Ba6Cl2O12Ru3 in P-3m1 was studied in r2SCAN, where its rate of change of the band gap with pressure equals -8.4 meV/GPa, its computed slope of E_g versus the natural logarithm of volume equals 0.50 eV, its computed volume deformation potential of the minimum direct band gap equals 0.36 eV, its d ln M/d ln V equals 0.20 and its B equals 59.9 GPa.
Y2ThSi4 in Immm was studied in r2SCAN, where its 3p orbital population per Si atom (occupied states) equals 2.8 and its centroid of the occupied Si 3p PDOS (E_F = 0) equals -3.65 eV.
Within HSE06, CeBi2O4Br in P4/mmm is found to have a computed energy band gap of 0.00 eV.
Within r2SCAN+rVV10, the sodium manganese hafnium telluride Na2MnHfTe4 in P2/m is found to have a conduction-band density-of-states effective mass of 1.4 m₀, an effective density of states at the conduction band edge at 300 K of 4e+19 cm⁻³, an energy separation to the next conduction band of the same spin of 0.38 eV, a hole effective mass of 0.64 m₀, a density of states effective mass of holes of 1.3 m₀ and a N_v at 300 K of 3.6e+19 cm⁻³.
LaSbP2 in Cm was studied in r2SCAN, where its reflectivity (450 nm) equals 50 %, its reflectivity (550 nm) equals 46 %, its reflectivity (633 nm) equals 44 % and its reflectivity (650 nm) equals 44 %.
Within HSE06, the sodium thallium vanadium chloride NaTl3VCl6 in R-3m is found to have a computed energy band gap of 2.70 eV.
double perovskite Ca2CrMoO6 was studied in r2SCAN+U, where its stiffness coefficient c46 equals -2.1 GPa.
Y6BiTe5 in C2/m was studied in r2SCAN+rVV10, where its plasma frequency equals 4.60 eV, its rms electron group velocity at E_F equals 6.75 ×10⁵ m/s, its ρλ equals 16.6 ×10⁻¹⁶ Ω m², its smallest principal plasma frequency equals 4.33 eV, its Drude plasma energy (maximum over directions) equals 4.76 eV and its resistivity–mean free path product along the best axis equals 15.7 ×10⁻¹⁶ Ω m².
Within r2SCAN, La2YAu2 in P4/mbm is found to have a plasma frequency of 2.64 eV, an rms electron group velocity at E_F of 2.72 ×10⁵ m/s, a ρλ of 21.0 ×10⁻¹⁶ Ω m², a smallest principal plasma frequency of 2.54 eV, a Drude plasma energy (maximum over directions) of 2.82 eV and a resistivity–mean free path product along the best axis of 17.3 ×10⁻¹⁶ Ω m².
intermetallic Fe14NiRh in Cmmm was studied in r2SCAN, where its Fe–Fe nearest-neighbor distance equals 2.45 Å, its nearest-neighbour Fe–Ni distance equals 2.50 Å and its nearest-neighbour Fe–Rh distance equals 2.50 Å.
Cu3O4Si in I-42m was studied in r2SCAN, where its interband ε_2 at 3 eV equals 0.62 and its interband ε_2 at 5 eV equals 1.6.
Ta4NbMn in P4/mmm was studied in r2SCAN, where its stiffness coefficient c11 equals 331 GPa, its stiffness coefficient c12 equals 156 GPa, its stiffness coefficient c13 equals 154 GPa, its stiffness coefficient c33 equals 300 GPa, its stiffness coefficient c44 equals 75.0 GPa and its stiffness coefficient c66 equals 65.8 GPa.